{"formula": "Si-C bond rupture in the SiF3-CH2F model cluster by HF2⁻(aq), representing a pristine or plasma-processed low-k film", "case": "3 extra explicit H2O, [etchant] = 1 M, associative pathway", "xc": "PBE0-D3(BJ)/SMD//B3LYP-D4", "remark": "this method missed its lab check", "maximum Gibbs energy rise from the reactants or any minimum to a later transition state at 25 °C [kJ mol⁻¹]": 101.2, "log10 of the Eyring rate constant per bond (s⁻¹) at 25 °C and 1 M etchant": -4.9}
{"formula": "cyclo[CH2CH2CH2CH2CH2CH2] surface species on iridium (100)", "xc": "optB88-vdW//rev-vdW-DF2", "remark": "the same calculation in rev-vdW-DF2 missed its lab check on binding energies", "G_ads (harmonic), 10 Pa, 200 °C [eV]": 0.24, "G_ads (harmonic), 10 Pa, 300 °C [eV]": 0.47, "G_ads (harmonic), 10 Pa, 400 °C [eV]": 0.70}